RPBE//r2SCAN+rVV10 run on H-covered 4H-SiC(0001) with bilayer steps, apart from the reacting sites, reaction CH3* + H* → CH4(g) (recombinative desorption) at two neighbouring atoms of a step's edge (C-CH3 and C-H), A = 2.62 nm² per surface cell (remark: not checked against measurements; its electronic state is in doubt) finished: reaction energy (to the adsorbed products, before desorption) = 2.46 eV, desorption energy of the gaseous product = -0.08 eV